{"compound": "gaseous Mo(NH2)Cl3", "method": "PW6B95-D3(BJ)//ωB97X-D3(BJ)", "remark": "the singlet is spin-contaminated, so the true gap may be twice this", "singlet–triplet gap (E_S − E_T) [kJ mol⁻¹]": 25.9}
{"compound": "gaseous Mo(CH3CH2O)Cl3", "method": "ωB97M-V//ωB97X-D3(BJ)", "remark": "the singlet is spin-contaminated, so the true gap may be twice this", "singlet–triplet gap (E_S − E_T) [kJ mol⁻¹]": 33.7}
{"compound": "gaseous Mo(OH)3Cl", "method": "ωB97M-V//ωB97X-D3(BJ)", "remark": "the singlet is spin-contaminated, so the true gap may be twice this", "singlet–triplet gap (E_S − E_T) [kJ mol⁻¹]": 38.2}
{"compound": "gaseous Ni(CH3N(CH3)NH)Cl", "method": "r2SCAN-D4//ωB97X-D3(BJ)", "remark": "a ground state's spin is unsure", "singlet–triplet gap (E_S − E_T) [kJ mol⁻¹]": -11.0}
{"compound": "gaseous Mo(GeH3O)(OH)Cl2", "method": "PBE0-D3(BJ)//ωB97X-D3(BJ)", "remark": "the singlet is spin-contaminated, so the true gap may be twice this", "singlet–triplet gap (E_S − E_T) [kJ mol⁻¹]": 34.3}
{"compound": "gaseous PtBrF5", "method": "PBE0-D3(BJ)//ωB97X-D3(BJ)", "remark": "the singlet is spin-contaminated, so the true gap may be twice this; strong spin-orbit coupling is left out", "singlet–triplet gap (E_S − E_T) [kJ mol⁻¹]": 6.2}